According to PET-MAD-S 1.6+D3(BJ) (machine-learned potential), Zn4HgS4Te [R3m] has a volume of 22 Å3/atom.